According to r²SCAN+rVV10, monoclinic SnPb3Se4 in C2/m, #12 has a formation energy from the elements of -0.61 eV atom⁻¹.

At the r2SCAN level, tetragonal WMoGa2O8F2 in P-4m2, #115 (+1.6% strain along [100], no Poisson relaxation) (remark: without LO-TO splitting) shows a maximum zone-center phonon frequency (no LO-TO splitting) of 1011 cm-1.

According to HSE06, tetragonal La4Mg6CaBa in I4/mmm, #139 has a bulk modulus of 28 GPa.

At the MACE-MPA-0 (machine-learned potential) level, monoclinic MoTa2CN2 in Pm, #6 (remark: doubtful: it relaxed to a cell whose proportions differ from the given one's by over 8%) shows a bulk modulus of 262 GPa.

At the PBEsol level, monoclinic Al2Ga3InN6 in Cm, #8 shows a lowest optical-branch frequency at the BZ center (negative for an imaginary mode) of 95.86 cm-1, a mean high-frequency relative permittivity of 5.849 and a directionally averaged long-wavelength refractive index of 2.418.

At the LAK level, ScIn2N3 in Immm shows a calculated Eg (direct) of 1.904 eV.

According to r²SCAN+SOC, tetragonal PtRh2Cu in I-4m2, #119 has an average volume per atom of 13.6 Å³/atom.

According to HSE06, monoclinic Ag3Pd2 in C2/m, #12 has a lowest optical-branch frequency at the BZ center (negative for an imaginary mode) of 111.4 cm-1.

At the r2SCAN level, hexagonal CdS (uniaxial [0001] strain of +2%) shows a strain energy per atom of 2.066 meV per atom and a σ_uniaxial (tensile > 0) of 1.331 GPa.

At the PET-OMat-S (machine-learned potential) level, L12 Pt3Ti (remark: without LO-TO splitting) shows a maximum zone-center phonon frequency (no LO-TO splitting) of 168 cm-1.

At the r²SCAN+D3(BJ) level, trigonal TaSn2Se4Te2 in P3m1, #156 shows a DOS near EF (about ±0.2 eV) of 0.364 states/eV per atom.

At the LDA level, hexagonal SrHSI in P63mc, #186 (remark: doubtful: it relaxed to a cell whose proportions differ from the given one's by over 8%) shows a calculated bandgap energy of 3.65 eV.